First-principles data

formula & space group & system & theory & result \\
\hline
Sb2Sr2CdFe2O8 & I4/mmm & - & HSE06 hybrid DFT & largest spin moment on one atom 3.410 μB \\
Ga1 N4 Sc2 Y1 & C2/m & in the unit cell of YSc2InN4 & r2SCAN meta-GGA & calculated smallest direct gap 1.546 eV \\